Computed values

According to LAK, D023-ZrGa$_{3}$ [I4/mmm] (r2SCAN structure) has a product ρλ of resistivity and mean free path (constant mean free path, along a) of 15.4 ×10⁻¹⁶ Ω m², a product ρλ of resistivity and mean free path (constant mean free path, along c) of 32.6 ×10⁻¹⁶ Ω m² and a product ρλ of resistivity and mean free path (constant mean free path, from the conductivity's mean over directions) of 18.7 ×10⁻¹⁶ Ω m².
According to PBE0-D3(BJ)//ωB97X-D3(BJ), the H⁻ + HCHO⁺ ion-pair channel of gas-phase CH$_{2}$OH under electron impact (parent molecule: hydroxymethyl radical) (remark: not checked against measurements) has a thermochemical threshold energy at 0 K of 11.44 eV.
At the HSE06 level, a N$_{O}$ center in rock salt MgO (charge 0, spin 1/2, about D3d symmetry) shows a net spin on all the Mg atoms of 0.07 electrons, a net spin on all the N atoms of 0.79 electrons and a net spin on all the O atoms of 0.14 electrons.
At the optB86b-vdW level, a 5-layer stack of WS2 in AbA CaC AbA BaB AbA stacking (sites lettered from the bottom, anions in capitals) (remark: not checked against measurements) shows a spacing between the facing atomic planes of layers 1 and 2 (from the bottom) of 3.068 Å, a spacing between the facing atomic planes of layers 2 and 3 (from the bottom) of 3.066 Å, a spacing between the facing atomic planes of layers 3 and 4 (from the bottom) of 3.075 Å and a spacing between the facing atomic planes of layers 4 and 5 (from the bottom) of 3.077 Å.
According to PBEsol+SOC + Landauer transport, the Σ5 (001) twist grain boundary in bcc W (remark: the same calculation in r2SCAN missed its lab check; may not be converged) has a specific resistance of 2.25 fΩ m², a mean electron reflection probability of 64.7 % and a Landauer conductance per area of 0.2878 ×10¹⁵ S/m².
At the r2SCAN+rVV10 level, the reaction Mo(cht)(CO)3 → Mo(cht)(CO)2* + CO (Mo(cht)(CO)3 = tricarbonyl(cycloheptatriene)molybdenum) on amorphous Si$_{3}$N$_{4}$ with 4.3×10¹⁴ cm⁻² NH$_{2}$ and 4.3×10¹⁴ cm⁻² NH (1.16 nm² cell) (remark: one patch of a glass that a learned potential made; the slab has a lower form) shows a Bader charge of the reacting N atom at the transition state of -1.91 e, a Bader charge of the reacting Mo atom at the transition state of 1.43 e and a Bader charge of the reacting C atom at the transition state of 1.02 e.
According to r2SCAN, the polar Pca2₁ phase of Hf$_{0.5}$Zr$_{0.5}$O$_{2}$ with 3.12 cat.% Mg and 3.12 cat.% W (stress-free, one quasi-random Hf15Zr15MgWO64 cell, single domain, axis 1 the long one and 3 along the polarization as counted from fluorite) (remark: not checked against measurements) has an elastic constant C11 of 325 GPa, an elastic constant C22 of 387 GPa, an elastic constant C33 of 381 GPa, an elastic constant C23 of 122 GPa, an elastic constant C13 of 89 GPa and an elastic constant C12 of 123 GPa.
According to r2SCAN, an In atom (with a share of the trapped electrons; neighbours O at 2.16, 2.17 and 2.18 Å; nearest metal Zn at 3.11 Å; 2.23 Å from the defect) at an O vacancy holding one H (charge -1; as H on metal; the missing O was bonded to 2 In and 1 Ga; nearest metals Ga at 1.8 Å, In at 2.2 Å, In at 2.4 Å, Ga at 3.4 Å and Zn at 3.5 Å) in amorphous In-Ga-Zn-O (In:Ga:Zn = 3:1:2) (remark: a learned potential made the glass; it may ionize in a larger cell; metals trap two of the electrons, and in HSE06 such forms are almost never as stable as charge +1) has a gain of s electrons in the atom's sphere (relative to the same atom without the defect) of 0.25.
At the RPBE//r2SCAN+rVV10 level, the removal of one surface atom as ZnF2(g) on rearranged, fluorinated (10-10) surface of wurtzite ZnO with fluorine on it, after exchange of 0.7 oxygen atoms per square nanometer for 2 F each (1.34 nm² cell) (remark: not checked against measurements; a rebuilt layer, which a real surface needn't reach; an upper bound) shows a removal energy (at the easiest site found, with any ligands taken from the surface) of 1.87 eV.
According to rev-vdW-DF2//r2SCAN+rVV10, the reaction Hf(OiPr)4 → Hf(OiPr)3* + OiPr* (Hf(OiPr)4 = tetraisopropoxohafnium) on clean Cu(111) surface (1.48 nm² cell) (remark: not checked against measurements) has a reaction energy (from the separated reactants to the adsorbed products) of -1.09 eV.
At the r2SCAN level, the (P$_{Si}$ + Va$_{Si}$) complex in α-quartz SiO$_{2}$ (charge -3, C1 symmetry, local vibrational mode: the 2nd highest of 2 found about its light atoms, mainly a stretch of O-P, in a phonon gap) (remark: its lab check passed, but had no case like this; further local modes may be missing) shows a harmonic wavenumber of 964 cm-1 and a harmonic wavenumber (¹⁸O in place of ¹⁶O at an O 1.59 Å from the defect's P) of 930 cm-1.
At the transition-state theory on rev-vdW-DF2 on r2SCAN+rVV10 geometries level, one Ne atom in amorphous hydrogenated silicon carbonitride (a-SiCN:H) containing 39 at.% hydrogen (Si$_{36}$N$_{22}$C$_{28}$H$_{54}$ model) (remark: not checked against measurements; the glass is a bond-switching model; uncertain by an order of magnitude or more; a real film may be far more permeable) shows a log10 of the permeability in mol/(m s Pa) (dilute gas, 25 °C, median over 5 cells) of -17.3, a log10 of the permeability in mol/(m s Pa) (dilute gas, 200 °C, median over 5 cells) of -15.9 and a log10 of the permeability in mol/(m s Pa) (dilute gas, 400 °C, median over 5 cells) of -15.2.